Calculated properties

HSE06 hybrid DFT run on Cs2LaAgI6(10-10) surface (P-3m1, No. 164), 14.5 Å thick finished: electron affinity (EA) = 2.21 eV
GGA-PBEsol run on Ca2MnI6, tellurium dopant on an iodine site in a sheet, 1 out of 24 (remark: doubtful) finished: electron affinity (EA) = 5.08 eV
HSE06 hybrid DFT run on KAuCl2(100) surface (C2/m, No. 12), 12.2 Å thick finished: electron affinity (EA) = 2.19 eV
HSE06 hybrid DFT run on Hf2Pt2S3Se5, 2D form (remark: doubtful) finished: electron affinity (EA) = 4.73 eV
LAK run on ZnTe(110) surface, 12.8 Å thick finished: electron affinity (EA) = 3.10 eV; vs lab value: ZnTe (zincblende, F-43m): electron affinity = 3.53 eV
HSE06 hybrid DFT run on Ba2Y2O5(010) surface (C2/m, No. 12), 4.3 Å thick finished: electron affinity (EA) = 0.84 eV
HSE06 hybrid DFT run on HfSi2C3(100) surface (Imm2, No. 44), 9.6 Å thick finished: electron affinity (EA) = 3.04 eV
r2SCAN meta-GGA run on RbScTe2(11-20) surface (P6_3/mmc, No. 194), 6.4 Å thick finished: electron affinity (EA) = 3.11 eV